Simulation summary

| Crystal | Symmetry | Case | Method | F atoms taken up per formula unit |
|---|---|---|---|---|
| BiCaLa | I4/mmm | element: F | the filling of voids (a learned potential's choice of filling) | 1 |
| Ac2Pm3S4 | P-3m1 | element: F | the filling of voids (a learned potential's choice of filling) | 2 |
| Ac3SbSe2 | P6_3/mmc | element: F | the filling of voids (a learned potential's choice of filling) | 1 |